DFT results

Sc₂PtGe₆ (#65) was studied in DFT (r2SCAN), where its density equals 7.30 g/cm³, its energy above competing phases equals 113 meV/atom, its cohesive energy equals 4.58 eV/atom and its states at Fermi level equals 0.34 per eV per atom. TlIn₇P₈ (#216) was studied in r²SCAN+rVV10, where its density equals 5.06 g/cm³. Sr₇Mn₆O₁₈(O₂) (#38) was studied in DFT (r2SCAN), where its density equals 5.01 g/cm³, its energy above competing phases equals 61 meV/atom and its cohesive energy equals 5.22 eV/atom. CsY3Zr5N9 (P63mc) was studied in r²SCAN+rVV10, where its density equals 6.52 g/cm³, its energy above competing phases equals 32 meV/atom, its cohesive energy equals 6.70 eV/atom and its states at Fermi level equals 0.18 per eV per atom. Within DFT (r2SCAN), Co₄Mn₃CrS₈ (#81) is found to have a density of 3.82 g/cm³, an energy above competing phases of 63 meV/atom and a cohesive energy of 4.24 eV/atom. SrHgO₂ (#166) was studied in DFT (r2SCAN), where its density equals 6.58 g/cm³, its energy above competing phases equals -161 meV/atom and its cohesive energy equals 3.84 eV/atom. Sr₆GeAsN₂ (#31) was studied in DFT (r2SCAN), where its density equals 4.36 g/cm³, its energy above competing phases equals 34 meV/atom, its cohesive energy equals 3.58 eV/atom and its states at Fermi level equals 0.63 per eV per atom. Y₈As₉S₇ (#6) was studied in DFT (r2SCAN), where its density equals 5.28 g/cm³, its energy above competing phases equals 52 meV/atom, its cohesive energy equals 4.98 eV/atom and its states at Fermi level equals 0.02 per eV per atom. YMnZr₅Mo₁₁O₄₈ (#8) was studied in r²SCAN+rVV10, where its density equals 4.01 g/cm³, its energy above competing phases equals 55 meV/atom and its cohesive energy equals 6.11 eV/atom. Within DFT (r2SCAN), Rb3YTeO6 (R-3c) is found to have a density of 4.66 g/cm³, an energy above competing phases of 25 meV/atom and a cohesive energy of 4.40 eV/atom. HfGe₂Se₂ (#129) was studied in r²SCAN+rVV10, where its density equals 7.99 g/cm³, its cohesive energy equals 4.69 eV/atom and its states at Fermi level equals 0.143 per eV per atom. SbSiAsO6 (P312) was studied in r²SCAN+D4, where its density equals 5.46 g/cm³. Within rev-vdW-DF2, Rb₂Li₃CuSeS₂ (#12) is found to have a density of 3.53 g/cm³ and an energy above competing phases of 79 meV/atom. Within DFT (r2SCAN), Ta₃₆InSi₁₇C₁₈ (#187) is found to have a density of 12.26 g/cm³, an energy above competing phases of 112 meV/atom, a cohesive energy of 7.54 eV/atom and a states at Fermi level of 0.28 per eV per atom. Y2MgCd3As2Se4 (Pm) was studied in r²SCAN+rVV10, where its density equals 5.13 g/cm³, its energy above competing phases equals 53 meV/atom and its cohesive energy equals 3.79 eV/atom. SrNiRhGa₂ (#129) was studied in DFT (LDA), where its density equals 7.50 g/cm³, its energy above competing phases equals 34 meV/atom and its states at Fermi level equals 0.49 per eV per atom.